First-principles data

When the C–C complex (C_i–C_i) in 4H-carborundum (N↑ − N↓ equivalent to 1 μB at q = +1 and 0 μB at q = 0) is calculated with HISS, the offset ΔQ of the potential energy curve minima for charge states +1 and 0 is 0.78 amu^½ Å and the maximum displacement of any atom between the q = +1 and q = 0 geometries is 0.08 Å.

When a C atom (in C5H5Mg; bonded to H, 2 C and Mg; one of 5 alike) of the adsorbed product of the step Si-H* + MgCp2 → Si-Mg(C5H5)* + CpH on Si0.5Ge0.5(100)-(2×1), with one H on each dimer atom (coverage 0.82 per nm²) is calculated with PBEsol ΔSCF on r²SCAN+rVV10 geometries (remark: not checked against measurements; one random arrangement of the alloy; the product may have lower forms), the chemical shift of the C 1s binding energy against C with H, 2 C and Mg neighbours in magnesocene vapour is -0.60 eV.

We ran DFT (r2SCAN) on Fe on Ga's site next to interstitial H in β-Ga2O3 in C2/m (on the Ga site with 6 O neighbours at a mean 2.00 Å, net spin 5 μB at charge +1 and 4 μB at charge 0, in a metastable form at charge +1) (remark: the host also self-traps holes; such values missed their lab check) and found that its luminescence band width at 0 K for capture of a hole by the defect with charge 0 is 0.50 eV.

When decohesion at a (0001) layer of interstitial fluorine atoms in cobalt metal in P63/mmc, hexagonal (4.78 F atoms/nm² (1 per 4 primitive surface cells), charge-neutral supercell, cleaved between atomic layers 1.98 Å apart) is calculated with DFT (PBEsol), the max. atomic magnetic moment (rigid opening displacement δ = 0.25 Å) is 1.77 μB, the max. atomic magnetic moment (rigid opening displacement δ = 0.45 Å) is 1.78 μB, the max. atomic magnetic moment (rigid opening displacement δ = 0.51 Å) is 1.78 μB, the max. atomic magnetic moment (rigid opening displacement δ = 0.65 Å) is 1.78 μB, the max. atomic magnetic moment (rigid opening displacement δ = 0.9 Å) is 1.80 μB and the max. atomic magnetic moment (rigid opening displacement δ = 1.4 Å) is 1.81 μB.

When Ti on Si's site with added H near the interface of Si4O5N2 on Si(001) (3.1 Å into the Si from interface 1) is calculated with DFT (r2SCAN) (remark: one site in one model; the passivant doesn't stay bonded at the defect; includes a wider rearrangement of the stack; not checked against measurements), the H detachment energy to a free atom (electron chemical potential at the Si valence band top, positive if bound) is 2.13 eV.

When the reaction O-H* + Ti(NMe2)4 → O-Ti(NMe2)3* + HNMe2 (first ligand exchange) on 2×1-reconstructed silicon (100) surface with each dimer capped by one OH and one H, every OH at the same end along the row (computational cell spanning 1.18 nm^2) is calculated with rev-vdW-DF2//r²SCAN+rVV10 (remark: not checked against measurements), the reactant adsorption energy (negative if bound) is -0.91 eV, the energy of reaction ΔEr (reactants and products both separated) is -1.36 eV, the ΔE_rxn (separated reactants → separated products, best site found) is -1.47 eV, the pre-desorption reaction energy E_rxn (vs. separated reactants) is -1.95 eV and the energy cost of releasing the product molecule from the surface into the gas phase is 0.59 eV.

We ran LDA + Kubo-Greenwood on PBEsol geometries on randomly placed Ir atoms on Ru sites in Ru in P63/mmc (6.2 per 100 lattice sites, atoms at rest, averaged over directions) (remark: the extrapolation to zero broadening is over 20% unsure; may be somewhat high, as the method gives the perfect crystal a resistivity too; spin-orbit coupling, which is left out, would probably raise it) and found that its residual resistivity ρ0 is 0.84 uOhm cm and its residual electrical resistivity normalized by defect concentration is 0.13 μΩ cm per % of sites.

When a single Zn adatom on 1L-WSe2 is calculated with transition-state theory on HSE06//r²SCAN+rVV10 with r²SCAN+rVV10's prefactor (remark: the same calculation in r2SCAN+rVV10 missed its lab check on barriers; only a scale, as the barrier is under 3 kT), the k_hop per path along the easiest direction (T = 25 °C) is 3.5e+11 s⁻¹, the k_hop per path along the easiest direction (T = 100 °C) is 3.9e+11 s⁻¹, the k_hop per path along the easiest direction (T = 250 °C) is 4.4e+11 s⁻¹ and the k_hop per path along the easiest direction (T = 400 °C) is 4.7e+11 s⁻¹.

When the band of the Hf-O stretch of OH bonded to Hf (mixed with the motion of the slab's own bonds; one mode per cell) at the reacting site after the step O-HfBr3* + H2O → O-HfBr2(OH)* + HBr (earlier: HfBr4 binds at O-H and loses Br as HBr) on α-cristobalite SiO2(101) with 4.9 single silanols per nm² (1.6 nm² cell) is calculated with rev-vdW-DF2 (remark: such values missed their lab check in r2SCAN+rVV10; the product may have lower forms; less sure, as it couples to atoms that were held), the vibrational frequency in the harmonic approximation is 720 cm^-1.

We ran RPBE//rev-vdW-DF2 on the reaction Co(tmeda)Cl2* → Co(tmeda)Cl* + Cl* on Co/Si-terminated CoSi(100) precovered with 3.8 I per nm² (1.56 nm² cell, tmeda: tetramethylethylenediamine) (remark: the search may have missed a lower arrangement of the layer; any barrier to entering the layer is left out) and found that its transition-state energy referenced to the vapor-phase reactant is 0.55 eV.

We ran r²SCAN+rVV10 on a C atom (in C9H21O3Ti; bonded to 3 H and C; C-C 1.51 Å; one of 4 alike) of the adsorbed product of the step Ti(OiPr)4 → Ti(OiPr)3* + OiPr* on bare wurtzite ZnO(10-10) (coverage 0.75 per nm²) (remark: the product may have lower forms) and found that its length of the C–H bond is 1.09 Å and its height along the surface normal, measured from the adsorbate-free slab's topmost heavy atom is 3.4 Å.

When a free-standing (-111) film of 6 cation layers cut from monoclinic (P21/c) ZrO2 (bare, doped with 1 Al for Zr and 1 F for O per 44 Å² cell, dopants in the outermost cation layer) is calculated with LDA on r²SCAN+rVV10 geometries (remark: not checked against measurements), the ΔE_sol per Al dopant, α-Al2O3 + HF → m-ZrO2 + H2O is -0.495 eV per Al and the ΔE_vac(doped) − ΔE_vac(undoped) with ΔE_vac taken as dopant-side face minus far face is 0.01 eV.

We ran LAK on r²SCAN geometries on a Zn atom (bonded to 4 O; 3.45 Å from the defect) at an O vacancy (charge +2; the missing O was bonded to 4 Zn; nearest metals Zn at 2.2 Å, Zn at 2.2 Å, Zn at 2.3 Å, Zn at 2.6 Å and In at 2.9 Å) in amorphous oxide of In and Zn in the atomic ratio 1:5 (remark: such values missed their lab check; a learned potential made the glass) and found that its ⁶⁷Zn C_Q is 11.9 MHz.

We ran r²SCAN ΔSCF on r²SCAN+rVV10 geometries on a Si atom (in Cl5Si2; bonded to 3 Cl and Si) of reacted Si2Cl6 (split into Cl5Si2 (on As) and Cl (on Ga)) on clean In0.5Ga0.5As(110) surface (θ = 0.69 nm⁻²) (remark: its lab check passed, but had no case like this; the alloy is an ordered stand-in; other products may be lower) and found that its Si 2p3/2 BE (vs. E_vac of the adsorbate-free surface, one-point calibration to experiment) is 107.83 eV.

When a free-standing 1.07 nm thick (100) film of Cu in Fm-3m (6 atomic layers, with 7.8 Cl atoms/nm² adsorbed in an ordered layer on the top face, 300 K, current along [011], by projection on atomic spheres) is calculated with DFT (r2SCAN), the G_layer/G_total (ballistic, layer 6 from the top) is 15.6 %.

We ran r²SCAN+rVV10 on a single adsorbed nickel atom on (110)-oriented tantalum strained 1.5% in biaxial tension (remark: not checked against measurements) and found that its lowest hopping diffusion barrier is 0.515 eV.